Computed values

BaH2 (barium hydride) [Pnma, orthorhombic], Sc replacing Ba, 1 out of 8
functional: r²SCAN
mean distance from the doped site to its 9 nearest neighbours: 2.372 Å
change in volume per atom: -7.651 %